First-principles data

Formula  Space group  Case  Method  Remark  Result
VNi7  P-6m2  neutral antisite vanadium on the Ni sublattice (site 1 of 3), 24 atoms per supercell  HSE  -  density of states within about 0.4 eV of the Fermi level 0.604 states/eV per atom
Y3NiLiCuAl3  P-62c  -  optPBE-vdW  -  density of states within about 0.4 eV of the Fermi level 0.799 states/eV per atom
NiAs-type TiSe  -  -  optB88-vdW  -  density of states within about 0.4 eV of the Fermi level 0.738 states/eV per atom
Pt5NiAs  Pmmm  -  HISS  doubtful: the run may have ended in a false, metastable or unconverged electronic or spin state  density of states within about 0.4 eV of the Fermi level 0.325 states/eV per atom; largest spin moment on one atom 1.657 μB
Ca2Pt3PdAl4  P-4m2  neutral Al-on-Pd antisite, 40-atom cell  HSE  -  density of states within about 0.4 eV of the Fermi level 0.392 states/eV per atom
Mo4Cr9  R-3m  -  r2SCAN+rVV10  -  density of states within about 0.4 eV of the Fermi level 1.092 states/eV per atom
YSc6Se8  I4/mmm  S substituting for Se (6-fold site), 1 in 16  HSE  -  density of states within about 0.4 eV of the Fermi level 0.315 states/eV per atom
monoclinic NbTe2  C2/m  Cd incorporated on the Nb sublattice (CdNb) (site 2 of 2), on 1 of 9 sublattice sites  SOGGA  -  density of states within about 0.4 eV of the Fermi level 0.543 states/eV per atom
CaNiGa4  Pmma  -  GGA-PBEsol  -  density of states within about 0.4 eV of the Fermi level 0.318 states/eV per atom
MgAu6Zn5  C2/m  -  vdW-DF-cx  -  density of states within about 0.4 eV of the Fermi level 0.242 states/eV per atom
LaScC  Pmmn  -  AM05  -  density of states within about 0.4 eV of the Fermi level 0.971 states/eV per atom
Fe3Ni20B6  Fm-3m  -  r2SCAN-L  -  density of states within about 0.4 eV of the Fermi level 0.750 states/eV per atom; spin polarisation near the Fermi level -29.54 %; largest spin moment on one atom 3.184 μB
In2Al4N3P3  P1  neutral Al-site vacancy (VAl) (site 1 of 4), 24 atoms per supercell  r²SCAN  -  density of states within about 0.4 eV of the Fermi level 0.116 states/eV per atom
Ti2TaMoS8  Imm2  -  GFN1-xTB (tight binding)  doubtful: it relaxed to a cell whose proportions differ from the given one's by over 8%  density of states within about 0.4 eV of the Fermi level 0.612 states/eV per atom
Hf2Ti2Cr3N7  R3m  -  r²SCAN  doubtful  density of states within about 0.4 eV of the Fermi level 0.274 states/eV per atom; spin polarisation near the Fermi level -33.84 %; largest spin moment on one atom 2.464 μB
UIr2Ge2  I4/mmm  Pt incorporated on the Ir sublattice (PtIr), on 1 of 10 sublattice sites  r²SCAN  not the ground state  density of states within about 0.4 eV of the Fermi level 0.635 states/eV per atom; spin polarisation near the Fermi level 38.63 %; net spin moment of the cell 12.48 μB; largest spin moment on one atom 2.413 μB
VNi3Se4  P-43m  Ta substituting for V, 1 in 4  r2SCAN-L  -  density of states within about 0.4 eV of the Fermi level 0.874 states/eV per atom
La3CSb  P63/mmc  Pb incorporated on the Sb sublattice (PbSb), on 1 of 6 sublattice sites  r2SCAN+rVV10  -  density of states within about 0.4 eV of the Fermi level 0.778 states/eV per atom
RhPt2Zn  Cmmm  -  GGA-PBEsol  -  density of states within about 0.4 eV of the Fermi level 0.745 states/eV per atom
Ti3FeCoZn  I4/mmm  -  MS-PBEl  -  density of states within about 0.4 eV of the Fermi level 0.625 states/eV per atom; spin polarisation near the Fermi level 33.41 %; largest spin moment on one atom 1.353 μB
HfZrVS6  R3  -  r2SCAN+D3(BJ)  -  density of states within about 0.4 eV of the Fermi level 0.346 states/eV per atom; spin polarisation near the Fermi level 84.51 %; largest spin moment on one atom 1.179 μB
Y6PdCu5  Cmmm  Mn substituting for Cu (site 2 of 3), 1 in 15  DFT-LDA  -  density of states within about 0.4 eV of the Fermi level 0.780 states/eV per atom; spin polarisation near the Fermi level -9.97 %; net spin moment of the cell 3.316 μB; largest spin moment on one atom 3.350 μB
TiMoAlN  P63mc  -  GGA-PBEsol  -  density of states within about 0.4 eV of the Fermi level 0.585 states/eV per atom
Sr4AlGaTe8  Pm  -  WC  -  density of states within about 0.4 eV of the Fermi level 0.096 states/eV per atom